First-principles data

LiTlIn2 (Fm-3m) | r2SCAN+rVV10 | formation enthalpy: -0.04 eV atom⁻¹
CsKSe3 (Cmc2_1) | r2SCAN+rVV10 | formation enthalpy: -0.98 eV atom⁻¹
Ti3V2O9 (C2/c) | r2SCAN+U | formation enthalpy: -3.01 eV atom⁻¹
NaCaYWO6 (P2_1) | r2SCAN meta-GGA | formation enthalpy: -2.98 eV atom⁻¹